First-principles data

Crystal  Case  Functional  Remark  Reaction energy of the ligand's uptake [eV]
amorphous Al2O3 with 7.2 F per nm²  reaction Al* + F* + Al(CH3)3(g) → Al(CH3)* + AlF(CH3)2(g) at a top Al atom (originally bonded to 2 O and 2 F), 1.11 nm² cell  ωB97M-V//r2SCAN+rVV10  not checked against measurements; one patch of a glass that a learned potential made; the surface is metastable, as it has a lower form  -0.30